{"formula": "GaSe2", "sg": "P-1", "xc": "r2SCAN+SOC", "valence spin splitting [meV]": 0.00, "valence spin splitting coefficient α [eV Å]": 0.00, "conduction spin splitting [meV]": 0.00, "conduction spin splitting coefficient α [eV Å]": 0.00}
{"formula": "Cd5ZnO6", "sg": "C2/m", "xc": "r2SCAN+SOC", "valence spin splitting [meV]": 0.00, "valence spin splitting coefficient α [eV Å]": 0.00, "conduction spin splitting [meV]": 0.00, "conduction spin splitting coefficient α [eV Å]": 0.00}
{"formula": "ZnScAlS4", "sg": "Imma", "xc": "r2SCAN+SOC", "valence spin splitting [meV]": 0.00, "valence spin splitting coefficient α [eV Å]": 0.00, "conduction spin splitting [meV]": 0.00, "conduction spin splitting coefficient α [eV Å]": 0.00}
{"formula": "HgAg4Ge2S7", "sg": "Cc", "xc": "r2SCAN+SOC", "valence spin splitting [meV]": 6, "conduction spin splitting [meV]": 0.00}
{"formula": "Zn4Li10O9", "sg": "P42/nmc", "xc": "r2SCAN+SOC", "valence spin splitting [meV]": 0.00, "valence spin splitting coefficient α [eV Å]": 0.00, "conduction spin splitting [meV]": 0.00, "conduction spin splitting coefficient α [eV Å]": 0.00}
{"formula": "TiBi3K3S8", "sg": "R-3m", "xc": "r2SCAN+SOC", "valence spin splitting [meV]": 0.00, "valence spin splitting coefficient α [eV Å]": 0.00, "conduction spin splitting [meV]": 0.00, "conduction spin splitting coefficient α [eV Å]": 0.00}
{"formula": "GeO2", "sg": "P6322", "xc": "r2SCAN+SOC", "valence spin splitting [meV]": 12, "conduction spin splitting [meV]": 0.00}
{"formula": "C6H4F3N", "sg": "P212121", "xc": "r2SCAN+SOC", "valence spin splitting [meV]": 0.00, "conduction spin splitting [meV]": 0.00}